At the r2SCAN+rVV10 level, P63/mmc Tl(0001) on P63/mcm Ti5Si3(0001), fit 3 shows a work of separation (WoS) of 1.90 J/m², a shortest interfacial contact distance of 2.86 Å and a CPD of 0.645 eV.

At the r2SCAN+rVV10 level, cubic CdSe(110) covered by zinc-blende AlSb(110) shows a work of separation (WoS) of 1.29 J/m², a shortest interfacial contact distance of 2.44 Å and an interfacial dipole energy of 0.000384 eV.

According to r2SCAN+rVV10, tetragonal Zn3P2(100) covered by cubic BaZrO3(110), lattice match 2 has a work of separation (WoS) of 1.24 J/m², a shortest interfacial contact distance of 1.93 Å and an interfacial dipole energy of -1.01 eV.

At the r2SCAN+rVV10 level, trigonal Ni2In3(0001) covered by orthorhombic SrSn(010), lattice match 3 shows a work of separation (WoS) of 1.03 J/m², a shortest interfacial contact distance of 3.08 Å and a CPD of -2.34 eV.

At the r2SCAN+rVV10 level, monoclinic AlGa3N4(010) [wurtzite (11-20)] covered by hexagonal Mg(0001) (remark: this method failed a lab check: work of separation) shows a work of separation (WoS) of 1.57 J/m².

At the r2SCAN+rVV10 level, pyrite-type CuS2(100) covered by α-Ga(111) shows a work of separation (WoS) of 1.09 J/m², a shortest interfacial contact distance of 2.30 Å and a CPD of -1.05 eV.

At the r2SCAN+rVV10 level, cubic Ca3BiN(110) covered by trigonal Zr5Te6(11-20) (remark: this method failed a lab check: work of separation) shows a work of separation (WoS) of 1.16 J/m².

According to r2SCAN+rVV10, cubic HfN(100) covered by hexagonal Zn(0001) has a work of separation (WoS) of 1.62 J/m², a shortest interfacial contact distance of 2.52 Å and a CPD of 2.17 eV.